DFT results

TiV2O4 (space group C2/m)
functional: r²SCAN+rVV10
density: 4.98 g/cm³
energy above competing phases: 42 meV/atom
cohesive energy: 6.53 eV/atom

LaPd₆Si₄ (space group P6̄m2, #187)
functional: LDA
density: 8.89 g/cm³
energy above competing phases: 2 meV/atom
states at Fermi level: 0.44 per eV per atom

La₄Cu₃Sb₈ (space group I4̄2m, #121)
functional: r2SCAN
density: 7.18 g/cm³
energy above competing phases: -3 meV/atom
cohesive energy: 4.06 eV/atom
states at Fermi level: 0.35 per eV per atom

YFeAl5 (space group P4/mmm)
functional: r2SCAN
density: 3.79 g/cm³
energy above competing phases: 37 meV/atom
cohesive energy: 4.17 eV/atom
states at Fermi level: 0.28 per eV per atom

CoGa₃₅N₃₆ (space group P3m1, #156)
functional: r²SCANh
density: 6.14 g/cm³
energy above competing phases: 15 meV/atom

Y₂Fe₂Co₁₅ (space group R3̄m, #166)
functional: r2SCAN
density: 8.08 g/cm³
energy above competing phases: 18 meV/atom
cohesive energy: 4.75 eV/atom
states at Fermi level: 0.66 per eV per atom

Nb₄FeP (space group I422, #97)
functional: r2SCAN
density: 8.03 g/cm³
energy above competing phases: 5 meV/atom
cohesive energy: 6.12 eV/atom
states at Fermi level: 0.68 per eV per atom

Hf₂IrN₂ (space group I4/mmm, #139)
functional: r2SCAN
density: 12.83 g/cm³
energy above competing phases: 743 meV/atom
cohesive energy: 6.76 eV/atom
states at Fermi level: 0.20 per eV per atom